DFT results

harmonic transition-state theory on optB88-vdW//rev-vdW-DF2 gives the elementary step CH₃CH₂OH* → CH₃CH₂O* + H* on CH₂CHCHCH₂-covered Ru(0001) with 2.0 preadsorbed CH₂CHCHCH₂ per nm² (1.02 nm² cell) (remark: the same calculation in rev-vdW-DF2 missed its lab check on clean surfaces' barriers; any barrier to entering the layer is left out) a decadic logarithm of the reactive sticking coefficient at 300 °C in the absence of blocking by the layer of -0.8.